Calculations on the transfer of one hydrogen atom from N₂H₄* to the surface, leaving NH₂NH*, on Ir(111) initially covered with 1.2 EtCp groups/nm² (1.61 nm² surface supercell) with rev-vdW-DF2 (remark: this method missed its lab check on clean surfaces' barriers) yield an activation barrier from the adsorbed reactant of 0.71 eV and a reverse activation barrier from the separately adsorbed products of 0.83 eV.

With rev-vdW-DF2, we obtain for the reaction RhF6* → RhF5* + F* on Rh(111) precovered with 6.0 CH3 per nm² (1.01 nm² cell) (remark: this method missed its lab check on clean surfaces' barriers; the search may have missed a lower arrangement of the layer) an activation barrier from the adsorbed reactant of 0.59 eV and an energy of the transition state less that on the clean surface, both relative to the gas of -0.54 eV.